DFT results

According to PBEsol on HSE06 geometries, arsenic at the nitrogen position adjacent to lithium at the gallium position (As$_{N}$–Li$_{Ga}$) in wurtzite GaN (charge -1, spin 1/2, about C3v symmetry, nucleus: Ga with 4 N at 1.89 to 1.97 Å, 3.57 Å from the atom with the most spin, mean of 6 alike) (remark: the isotropic part lacks core polarization) has an isotropic hf interaction constant a of ⁶⁹Ga of -14.6 MHz and a ⁶⁹Ga anisotropic hyperfine parameter b (A∥ = a + 2b) of 0.31 MHz.
At the DD-PBE0 on HSE06 geometries level, silver at the gallium position (Ag$_{Ga}$) in beta-Ga$_2$O$_3$ (charge 0, spin 1, on the Ga site with 6 O at a mean 2.00 Å, about Cs symmetry, nucleus: Ga with 6 O at 1.93 to 2.06 Å, 3.08 Å from the atom with the most spin, mean of 2 alike) (remark: the isotropic part lacks core polarization) shows an isotropic hf interaction constant a of ⁶⁹Ga of -20.1 MHz and a ⁶⁹Ga anisotropic hyperfine parameter b (A∥ = a + 2b) of 0.29 MHz.